First-principles data

* bare RuAl(110) surface, C atom (bonded to H and 2 C) of intact adsorbed aniline, adsorption density 1.00 nm⁻²: r2SCAN ΔSCF on r2SCAN+rVV10 geometries (remark: not checked against measurements) shift in carbon 1s binding energy, after addition of the substrate's work function before adsorption, from that of carbon bonded to H and 2 C in aniline vapour (1.39 and 1.40 Å from its non-hydrogen neighbours) -0.77 eV, initial-state part of the C 1s shift (relative to C bonded to H and 2 C in gaseous aniline, 1.39 and 1.40 Å from its heavy neighbours, after adding the adsorbate-free surface's work function) 2.07 eV, final-state (screening) part of the C 1s shift (relative to C bonded to H and 2 C in gaseous aniline, 1.39 and 1.40 Å from its heavy neighbours, after adding the adsorbate-free surface's work function) -2.84 eV
* adsorbate-free Cu(111), C atom (bonded to 3 H and Si; one of 2 alike) of intact adsorbed SiMe2(NMe2)2, adsorption density 1.14 nm⁻²: RPBE ΔSCF on r2SCAN+rVV10 geometries (remark: not checked against measurements; the hole is probably overscreened in this small cell) vacuum-referenced C 1s binding-energy shift (work function of the adsorbate-free surface added) vs. gas-phase SiMe2(NMe2)2 (C bonded to 3 H and Si) -0.20 eV
* hydroxylated monoclinic HfO$_2$(-111) surface (2.3 terminal OH/nm², 2.3 bridging OH/nm²), C atom (in C12H15HfO; bonded to 3 H and C; one of 2 alike) of the adsorbed product of the step O-Hf(MeCp)2(OMe)* + H2O → O-Hf(MeCp)2(OH)* + MeOH (earlier: Hf(MeCp)2Me(OMe) binds at O-H and loses Me as CH4), adsorption density 0.76 nm⁻²: PBEsol ΔSCF on r2SCAN+rVV10 geometries (remark: not checked against measurements; the product may have lower forms) core-level C 1s binding-energy shift (relative to C bonded to 3 H and C in gaseous Hf(MeCp)2Me(OMe)) -0.18 eV
* adsorbate-free Mo(110), C atom (bonded to H and 2 C; one of 2 alike) of intact adsorbed RuCp2, adsorption density 0.89 nm⁻²: r2SCAN ΔSCF on r2SCAN+rVV10 geometries (remark: not checked against measurements; partly dissociated, with a bond stretched by over 18%) C 1s core-level shift relative to C bonded to H, 2 C and Ru in gas-phase RuCp2 (adsorbate-free surface's work function added) -1.52 eV, initial-state part of the C 1s shift (relative to C bonded to H, 2 C and Ru in gaseous RuCp2, after adding the adsorbate-free surface's work function) 1.30 eV, final-state (screening) part of the C 1s shift (relative to C bonded to H, 2 C and Ru in gaseous RuCp2, after adding the adsorbate-free surface's work function) -2.82 eV
* hydroxylated α-Al$_2$O$_3$(0001) surface with 15.3 bridging OH groups per nm², C atom (in C7H9Ru; bonded to H, 2 C and Ru; one of 4 alike) of the adsorbed product of the step O-H* + Ru(EtCp)2 → O-Ru(EtCp)* + EtCpH, adsorption density 0.73 nm⁻²: HSE06 ΔSCF on r2SCAN+rVV10 geometries (remark: not checked against measurements; the product may have lower forms) core-level C 1s binding-energy shift (relative to C bonded to H, 2 C and Ru in gaseous Ru(EtCp)2, 1.43, 1.43 and 2.18 Å from its heavy neighbours) -1.26 eV
* α-cristobalite SiO$_2$(101) surface with 4.9 single silanol groups per nm², C atom (in C5MoO5; bonded to O and Mo; C-O 1.15 Å, C-Mo 2.04 Å; one of 4 alike) of the adsorbed product of the step Mo(CO)6 → Mo(CO)5* + CO, adsorption density 0.61 nm⁻²: PBEsol ΔSCF on r2SCAN+rVV10 geometries (remark: not checked against measurements; the product may have lower forms) core-level C 1s binding-energy shift (relative to C bonded to O and Mo in gaseous hexacarbonylmolybdenum) -1.13 eV
* clean NiSi(010) slab (Miller indices referred to the Pnma cell with b shortest), C atom (bonded to 2 H, C and Ga; one of 2 alike) of intact adsorbed GaEt3, adsorption density 0.89 nm⁻²: RPBE ΔSCF on r2SCAN+rVV10 geometries (remark: not checked against measurements; the thin slab distorts; the surface is metastable, as it has a lower form; partly dissociated, with a bond stretched by over 18%; at best metastable, as a reacted form is lower) core-level C 1s binding-energy shift (relative to C bonded to 2 H, C and Ga in gaseous GaEt3, after adding the adsorbate-free surface's work function) -1.45 eV
* bare MgO(100) surface, C atom (bonded to H, N and 2 C; one of 2 alike) of intact adsorbed SiH3(NiPr2), adsorption density 0.71 nm⁻²: r2SCAN ΔSCF on r2SCAN+rVV10 geometries (remark: not checked against measurements) core-level C 1s binding-energy shift (relative to C bonded to H, N and 2 C in gaseous SiH3(NiPr2)) -1.59 eV, initial-state part of the C 1s shift (relative to C bonded to H, N and 2 C in gaseous SiH3(NiPr2)) -0.65 eV, final-state (screening) part of the C 1s shift (relative to C bonded to H, N and 2 C in gaseous SiH3(NiPr2)) -0.94 eV
* clean a-InGaZnO$_4$ slab, C atom (in CH3; bonded to 3 H, and to Ga of the surface) of reacted GaMe3 (split into C2H6Ga (on O) and CH3 (on Ga)), adsorption density 0.86 nm⁻²: HSE06 ΔSCF on r2SCAN+rVV10 geometries (remark: not checked against measurements; one small patch, and a learned potential made the glass; other products may be lower) C 1s core-level shift (CLS) referenced to C with 3 H and one Ga as bonded neighbors in the free TMGa molecule -0.49 eV
* bare Si(100) in the p(2×2) buckled-dimer reconstruction, C atom (in C4H10Ga; bonded to 3 H and C; one of 2 alike) of reacted GaEt3 (split into C4H10Ga (on Si) and C2H5 (on Si)), adsorption density 0.85 nm⁻²: r2SCAN ΔSCF on r2SCAN+rVV10 geometries (remark: not checked against measurements; other products may be lower) C 1s binding energy shift relative to C bonded to 3 H and C in gas-phase GaEt3 -0.83 eV, initial-state part of the C 1s shift (relative to C bonded to 3 H and C in gaseous GaEt3) 0.63 eV, final-state (screening) part of the C 1s shift (relative to C bonded to 3 H and C in gaseous GaEt3) -1.46 eV
* distorted, bare (100) slab of cubic TaN, C atom (in C2H3O; bonded to 3 H and C) of reacted acetic acid (split into C2H3O (on Ta) and OH (on Ta)), adsorption density 0.65 nm⁻²: r2SCAN ΔSCF on r2SCAN+rVV10 geometries (remark: not checked against measurements; the thin slab distorts; the surface is metastable, as it has a lower form; the slab is probably too thin, so it may be 0.4 eV off; other products may be lower) C 1s XPS chemical shift vs. C bonded to 3 H and C in AcOH vapor with the adsorbate-free substrate's work function added -3.28 eV, C 1s BE shift due to initial-state effects (reference: C attached to 3 H and one other C in an isolated AcOH molecule, after addition of the work function of the surface without adsorbate) -0.75 eV, final-state part of ΔBE(C 1s) vs. C bonded to 3 H and C in AcOH(g) (work function Φ of the adsorbate-free surface added) -2.53 eV
* β-Si$_3$N$_4$(0001) (6.0 NH$_2$/nm², 6.0 NH/nm²), C atom (in C6H20N4Ta; bonded to 3 H and N; one of 6 alike) of the adsorbed product of the step N-Ta(NMe2)4* + NH3 → N-Ta(NH2)(NMe2)3* + HNMe2 (earlier: Ta(NMe2)5 binds at N-H and loses NMe2 as HNMe2), adsorption density 0.67 nm⁻²: r2SCAN ΔSCF on r2SCAN+rVV10 geometries (remark: not checked against measurements; the product may have lower forms) core-level C 1s binding-energy shift (relative to C bonded to 3 H and N in gaseous Ta(NMe2)5) -0.85 eV, initial-state part of the C 1s shift (relative to C bonded to 3 H and N in gaseous Ta(NMe2)5) -0.14 eV, final-state (screening) part of the C 1s shift (relative to C bonded to 3 H and N in gaseous Ta(NMe2)5) -0.71 eV
* Ru(0001) slab with an ordered (2×2) overlayer of O adatoms in threefold hcp positions (¼ monolayer), C atom (bonded to 2 H and 2 C; 1.5 Å above the adsorbate-free surface's top heavy atom) of intact adsorbed butanal, adsorption density 0.99 nm⁻²: RPBE ΔSCF on r2SCAN+rVV10 geometries (remark: not checked against measurements) core-level C 1s binding-energy shift (relative to C bonded to 2 H and 2 C in gaseous butanal, 1.52 and 1.52 Å from its heavy neighbours, after adding the adsorbate-free surface's work function) -1.52 eV
* bare NiAl(110) surface, C atom (bonded to H, N and 2 C; one of 2 alike) of intact adsorbed SiH3(NiPr2), adsorption density 1.08 nm⁻²: RPBE ΔSCF on r2SCAN+rVV10 geometries (remark: not checked against measurements; partly dissociated, with a bond stretched by over 18%; the hole is probably overscreened in this small cell) core-level C 1s binding-energy shift (relative to C bonded to H, N and 2 C in gaseous SiH3(NiPr2), after adding the adsorbate-free surface's work function) -0.99 eV
* ordered Hf$_{0.5}$Zr$_{0.5}$O$_2$ (Pc), ($\mathrm{C_{O}}$–$\mathrm{Al_{Zr}}$) defect complex, polar orthorhombic phase, Hf and Zr in alternate (001) planes, charge +3, on the O site with 2 Zr at 2.04 to 2.16 Å and 1 Hf at 2.13 Å, atom: C with 2 O at 1.29 to 1.31 Å and 1 Al at 1.96 Å, part of the defect: r2SCAN ΔSCF (remark: such values missed their lab check; less sure, as charge may have moved towards the hole) C 1s BE shift referenced to the carbon-on-oxygen defect with charge -2 8.62 eV, core-hole screening contribution to the C 1s binding-energy shift with respect to substitutional C_O with charge -2 1.28 eV
* hydroxylated m-ZrO$_2$(-111) at a bridging OH coverage of 4.5 nm⁻², C atom (in C9H17N2Zr; bonded to 3 H and N; one of 4 alike) of the adsorbed product of the step O-H* + ZrCp(NMe2)3 → O-Zr(C5H5)(NMe2)2* + HNMe2, adsorption density 0.75 nm⁻²: HSE06 ΔSCF on r2SCAN+rVV10 geometries (remark: not checked against measurements; the product may have lower forms) XPS chemical shift of C 1s relative to carbon bonded to 3 H and N in gaseous cyclopentadienyl tris(dimethylamino)zirconium -0.83 eV
* cubic diamond (carbon), $\mathrm{Si_{C}}$ defect, charge 0, atom: C with 3 C at 1.52 Å and 1 Si at 1.72 Å, 1.7 Å from the defect: HSE06 ΔSCF on r2SCAN geometries (remark: such values missed their lab check; r2SCAN's shift here is over 100% off that measured for like bonds) ΔE$_B$(C 1s) relative to the perfect crystal -1.23 eV
* Si0.5Ge0.5(100)-(2×1), with one H on each dimer atom, C atom (in C7H7O; bonded to 2 H, O and C) of reacted benzaldehyde (turned into C7H7O (with H from the slab, on Si)), coverage 0.82 per nm²: r2SCAN ΔSCF on r2SCAN+rVV10 geometries (remark: not checked against measurements; one random arrangement of the alloy; other products may be lower) core-level C 1s binding-energy shift (relative to C bonded to H, O and C in gaseous benzaldehyde) -1.92 eV, initial-state part of the C 1s shift (relative to C bonded to H, O and C in gaseous benzaldehyde) -0.39 eV, final-state (screening) part of the C 1s shift (relative to C bonded to H, O and C in gaseous benzaldehyde) -1.53 eV
* clean C54 TiSi$_2$(001) surface, C atom (in C8H21N2Si; bonded to N and 3 C; one of 2 alike) of reacted SiH2(NHtBu)2 (split into C8H21N2Si (on Si and Ti) and H (on Si)), adsorption density 0.64 nm⁻²: PBEsol ΔSCF on r2SCAN+rVV10 geometries (remark: not checked against measurements; the thin slab distorts; the surface is metastable, as it has a lower form; other products may be lower; the hole is probably overscreened in this small cell) core-level C 1s binding-energy shift (relative to C bonded to N and 3 C in gaseous SiH2(NHtBu)2, after adding the adsorbate-free surface's work function) -0.80 eV
* Ir(111) with one fcc-bound O atom per four top-layer Ir atoms (2×2 periodicity), C atom (in C4H10AlO; bonded to H, O and 2 C) of reacted AlMe2(OiPr) (split into C4H10AlO (on Ir and O) and CH3 (on O)), adsorption density 0.98 nm⁻²: r2SCAN ΔSCF on r2SCAN+rVV10 geometries (remark: not checked against measurements; other products may be lower) core-level C 1s binding-energy shift (relative to C bonded to H, O and 2 C in gaseous AlMe2(OiPr), after adding the adsorbate-free surface's work function) -0.26 eV, initial-state part of the C 1s shift (relative to C bonded to H, O and 2 C in gaseous AlMe2(OiPr), after adding the adsorbate-free surface's work function) 1.73 eV, final-state (screening) part of the C 1s shift (relative to C bonded to H, O and 2 C in gaseous AlMe2(OiPr), after adding the adsorbate-free surface's work function) -1.99 eV
* SiO2 on the polar faces of 4H-SiC (model 3), C atom (bonded to 1 F at 1.43 Å and 3 Si at 1.88 to 1.90 Å; bonded to the added F; 0.8 Å into the 4H-SiC from the interface at the C face (000-1) of 4H-SiC) at a C dangling bond (backed by three Si) with added F (charge -2; 0.1 Å into the 4H-SiC from the interface at the C face (000-1) of 4H-SiC) in a stack: r2SCAN ΔSCF on HSE06 geometries (remark: atoms' shifts narrowly missed their lab check; one small model of the interface) XPS binding-energy shift of C 1s from the same atom's defect-free value 0.67 eV
* bare CoSi2(111), ending in a Si-Co-Si trilayer, C atom (bonded to O and 2 C, and to Si of the surface) of intact adsorbed acetone, coverage 0.91 per nm²: r2SCAN ΔSCF on r2SCAN+rVV10 geometries (remark: not checked against measurements; a bond of the surface opens) core-level C 1s binding-energy shift (relative to C bonded to O and 2 C in gaseous acetone, after adding the adsorbate-free surface's work function) -3.35 eV, initial-state part of the C 1s shift (relative to C bonded to O and 2 C in gaseous acetone, after adding the adsorbate-free surface's work function) 0.01 eV, final-state (screening) part of the C 1s shift (relative to C bonded to O and 2 C in gaseous acetone, after adding the adsorbate-free surface's work function) -3.36 eV
* bare AlN(10-10), C atom (bonded to 3 H and C) of intact adsorbed acetic acid, coverage 1.08 per nm²: r2SCAN ΔSCF on r2SCAN+rVV10 geometries (remark: not checked against measurements; at best metastable, as a reacted form is lower) ΔE$_B$(C 1s) relative to C coordinated by 3 H and one C in AcOH gas -2.70 eV, initial-state C 1s binding energy shift with respect to C bound to 3 H and another C in gaseous AcOH -1.10 eV, core-hole screening contribution to the C 1s binding energy shift with respect to C bound to 3 H and another C in gaseous AcOH -1.60 eV
* diamond-cubic Ge (Fd-3m), C on Ge's site next to Sn on Ge's site, at the measured lattice, charge 0, atom: C with 3 Ge at 2.08 Å and 1 Sn at 2.27 Å, part of the defect: PBEsol ΔSCF on r2SCAN geometries (remark: such values missed their lab check; one k-point can split like atoms by about 0.3 eV; less sure, as charge may have moved towards the hole) C 1s BE shift referenced to the carbon-on-germanium defect with charge 0 -0.16 eV
* hydroxylated wz-ZnO(0001) (5.6 μ-OH nm⁻²), C atom (in C3H9Si; bonded to 3 H and Si; one of 3 alike) of reacted SiMe3Cl (split into C3H9Si (on O) and Cl (on Zn)), adsorption density 0.92 nm⁻²: PBEsol ΔSCF on r2SCAN+rVV10 geometries (remark: not checked against measurements; the slab has an unscreened polarization field; other products may be lower) C 1s binding energy minus that of C bonded to 3 H and one Si in Si(CH3)3Cl gas -2.83 eV
* bare Rh(111), C atom (bonded to 2 F and C, and to Rh of the surface; one of 2 alike) of intact adsorbed hexafluorobutadiene, coverage 1.01 per nm²: r2SCAN ΔSCF on r2SCAN+rVV10 geometries (remark: not checked against measurements) C 1s XPS chemical shift vs. C bonded to 2 F and C in C$_4$F$_6$ vapor with the adsorbate-free substrate's work function added -3.77 eV, C 1s BE shift due to initial-state effects (reference: C attached to 2 F and one other C in an isolated C$_4$F$_6$ molecule, after addition of the work function of the surface without adsorbate) -0.71 eV, final-state part of ΔBE(C 1s) vs. C bonded to 2 F and C in C$_4$F$_6$(g) (work function Φ of the adsorbate-free surface added) -3.06 eV
* bare TiN(100) surface, C atom (bonded to 3 H and Ga, and to Ti of the surface) of intact adsorbed GaMe3, adsorption density 0.86 nm⁻²: RPBE ΔSCF on r2SCAN+rVV10 geometries (remark: not checked against measurements; the hole is probably overscreened in this small cell) shift in carbon 1s binding energy from that of carbon bonded to 3 H and Ga in trimethylgallium vapour, on adding the work function of the surface without the adsorbate -2.38 eV